Task: estimate the transition-state theory on ωB97M-V//r²SCAN+rVV10 result for bis(dimethylamino)dimethylsilane adsorbed on amorphous SiO$_2$ film surface with an areal OH density of 4.1/nm² (supercell area of 1.45 nm²) (remark: not checked against measurements; one patch of a glass that a learned potential made; the slab has a lower form).
Answer: k$_B$ T² d ln k$_{des}$/dT for molecular desorption at 250 °C 1.13 eV, log10 k$_{des}$ (k$_{des}$ in s⁻¹) for desorption of the intact molecule at 150 °C 6.7, log10 k$_{des}$ (k$_{des}$ in s⁻¹) for desorption of the intact molecule at 250 °C 9.3, log10 k$_{des}$ (k$_{des}$ in s⁻¹) for desorption of the intact molecule at 350 °C 11.0 and log10 k$_{des}$ (k$_{des}$ in s⁻¹) for desorption of the intact molecule at 450 °C 12.3

Task: estimate the r²SCAN result for an O atom (neighbours Zn at 1.99 Å (which has 4 O), Zn at 2.01 Å (4 O), Zn at 2.02 Å (3 O), In at 2.16 Å (6 O); 2.89 Å from the defect) at an O vacancy (charge +1; the missing O was bonded to 1 In and 2 Zn; nearest metals Zn at 1.7 Å, Zn at 1.9 Å, In at 2.4 Å, In at 3.4 Å and Zn at 3.6 Å) in amorphous In-Zn oxide (In:Zn = 1:1) (remark: not checked against measurements; a learned potential made the glass; it may ionize in a larger cell; this form is never the stable one in HSE06).
Answer: isotropic hyperfine interaction constant of the ¹⁷O nucleus -29.6 MHz, smallest-magnitude ¹⁷O A-tensor principal component -23.5 MHz, principal ¹⁷O HFCC (middle in magnitude) -23.6 MHz and principal ¹⁷O HFCC (largest in magnitude) -41.6 MHz